Computed values

Compound  Space group  System  Method  Result
Bi4I4SSe3  Pm  -  PBE0  calculated smallest direct gap 2.858 eV
MoTe4W  -  freestanding sheet, -1.2% in-plane biaxial strain  PBE  harmonic mean of the directional hole effective masses 0.543 m0; E_strain 3.535 meV per atom; mean in-plane 2D stress (positive = tensile) -1.312 N/m